First-principles data

| Compound | Case | Theory | Remark | Result |
|---|---|---|---|---|
| an O vacancy with added 2 F near the interface of Al-doped HfO2/SiO2 on Si(001) | 0.5 Å into the amorphous SiO2 from interface 2, the first interface of SiO2 with HfO2 | HISS | one site in one model; not checked against measurements | ΔE_pass (molecular F₂ reference, E_F at Si midgap, negative if exothermic) -9.02 eV; passivation reaction energy (negative if exothermic) from 2 HF, releasing H2 (Fermi level at mid-gap of Si) -2.94 eV |
| a Si dangling bond (backed by three O) with added F near the interface of nitrided SiO2 on Si0.75Ge0.25(110) strained to Si | 6.1 Å into the amorphous SiO2 from interface 1 | r2SCAN meta-GGA | one site in one model; the site was built around H, so may be tight; a lower structure may be missing; not checked against measurements | passivation reaction energy E_r (products minus reactants) using F₂ molecules as the reference, with the Fermi level halfway between the Si₀.₇₅Ge₀.₂₅ band edges -6.19 eV; passivation energy ΔE_pass with HF as precursor and 1/2 H₂ as by-product (negative = exothermic), E_F at midgap of Si₀.₇₅Ge₀.₂₅ -3.37 eV |